Calculated properties

MACE-MPA-0+D3(BJ) (machine-learned potential) gives Pb1 Te2 Zn1 (space group R3m) a ΔEf of -0.16 eV atom⁻¹.
r2SCAN meta-GGA predicts that SrAgZnSi2 (space group I-4m2) has a ΔEf of -0.35 eV atom⁻¹.
PET-OMat-S (machine-learned potential) predicts that Ir2MnTe6 (space group C2/m) has a ΔEf of -0.26 eV atom⁻¹.
r2SCAN meta-GGA predicts that Ca1 Cu1 Ga1 La1 (space group F-43m) has a ΔEf of -0.35 eV atom⁻¹.
HSE06 hybrid DFT predicts that Cu8 Ge2 La4 P1 Sb5 (space group I-42m) has a ΔEf of -0.69 eV atom⁻¹.
BLYP gives Co2 Ni1 Si5 Ta1 (space group P3m1) (remark: doubtful: it includes the strain energy of another functional's geometry) a ΔEf of -0.19 eV atom⁻¹.
optB88-vdW predicts that As1 Cs1 P1 Ru2 (space group Cmcm) (remark: doubtful: it includes the strain energy of another functional's geometry) has a ΔEf of -0.52 eV atom⁻¹.
GAM predicts that Bi1 Ga1 In4 Sn2 (space group P-4m2) (remark: doubtful: it includes the strain energy of another functional's geometry) has a ΔEf of 0.01 eV atom⁻¹.
r²SCAN+D3(BJ) predicts that a 2D sheet of S1 Sb4 Se1 Te4 (space group Cm) (layer number N = 1) has a ΔEf of -0.10 eV atom⁻¹.
r2SCAN meta-GGA predicts that Pd2 Sc1 Y1 (space group Fm-3m) has a ΔEf of -0.89 eV atom⁻¹.
r2SCAN meta-GGA predicts that Ba2 Mg3 O6 Sr1 (space group C2) has a ΔEf of -2.82 eV atom⁻¹.
DFT (PBEsol) predicts that In2 N1 Sb1 (space group Pmc21) has a ΔEf of 0.15 eV atom⁻¹.
MACE-MPA-0 (machine-learned potential) predicts that Fe1 Mn2 Ni3 Pd2 (space group P2/m) (remark: not the ground state) has a ΔEf of -0.03 eV atom⁻¹.
PET-MAD-S 1.6+D3(BJ) (machine-learned potential) gives Ag1 Au1 Ba1 F12 (space group Pmm2) a ΔEf of -1.59 eV atom⁻¹.
TM predicts that Ba1 La1 O3 Sr1 (space group C2/c) (remark: doubtful: it includes the strain energy of another functional's geometry) has a ΔEf of -2.81 eV atom⁻¹.
DFT (PBEsol) predicts that B1 Hf1 Ir6 Zr1 (space group F-43m) has a ΔEf of -0.84 eV atom⁻¹.
r²SCAN-L predicts that Hf3 P4 Ti1 (space group P3m1) (remark: doubtful: it includes the strain energy of another functional's geometry) has a ΔEf of -1.32 eV atom⁻¹.
r²SCAN+SOC predicts that Ta4 W3 (space group Cm) (remark: doubtful: it includes the strain energy of another functional's geometry) has a ΔEf of -0.07 eV atom⁻¹.
mBEEF predicts that Au5SnAs2 (space group Immm) (remark: doubtful: it includes the strain energy of another functional's geometry) has a ΔEf of 0.02 eV atom⁻¹.
r2SCAN meta-GGA predicts that Ti3Pt3Ge2Si (space group Imm2) has a ΔEf of -1.01 eV atom⁻¹.
r2SCAN meta-GGA gives Co1 Rh1 Sn1 Ti1 (space group F-43m) (remark: not the ground state) a ΔEf of -0.59 eV atom⁻¹.
PET-OMAD-S (machine-learned potential) gives Cu4 Pd1 Y5 (space group P4/mmm) a ΔEf of -0.36 eV atom⁻¹.
r2SCAN meta-GGA gives As1 N3 O2 Si4 (space group P1) a ΔEf of -1.41 eV atom⁻¹.
r2SCAN meta-GGA gives La1 O1 S1 (space group Cmce) a ΔEf of -2.95 eV atom⁻¹.
TM gives As2 S2 Se2 Sr1 (space group P1) a ΔEf of -0.71 eV atom⁻¹.
optB88-vdW gives La4 Sr1 (space group I4/mmm) (remark: doubtful: it includes the strain energy of another functional's geometry) a ΔEf of 0.04 eV atom⁻¹.
DFT (PBEsol) gives Fe5 Ni1 Pt4 (space group Pmmm) a ΔEf of -0.16 eV atom⁻¹.
DFT (PBEsol) predicts that Ga2 Ge1 Te4 (space group I-4) has a ΔEf of -0.13 eV atom⁻¹.
r2SCAN meta-GGA gives As1 Br6 K1 Li2 (space group R-3) (remark: doubtful: it includes the strain energy of another functional's geometry) a ΔEf of -1.39 eV atom⁻¹.
DFT-LDA predicts that Nb2 O8 Sc1 Y1 (space group I-4) (remark: doubtful: it includes the strain energy of another functional's geometry) has a ΔEf of -3.51 eV atom⁻¹.
DFT (PBEsol) gives V6B3C (space group C2/m) a ΔEf of -0.53 eV atom⁻¹.
DFT-LDA gives Sr3SiO5 (tristrontium silicate) (space group P4/ncc) (remark: doubtful: it includes the strain energy of another functional's geometry) a ΔEf of -3.33 eV atom⁻¹.